We ran r2SCAN+rVV10 on BeHCl [P21/c] and found that its formation energy is -0.88 eV/atom.
We ran r2SCAN+rVV10 on BiAu2KP2 [C2/c] and found that its density is 7.89 g/cc, its E_compound − E_competing phases is 117 meV atom⁻¹ and its cohesion energy is 3.23 eV/atom.
When Pb4S3Br2 [Cmcm] is calculated with r2SCAN+rVV10, the atomic volume is 28.9 Å3/atom.
We ran r2SCAN+rVV10 on Ba4SbI5 [Immm] (remark: the crystal is unstable) and found that its energy required to release solid I is 2.60 eV/atom.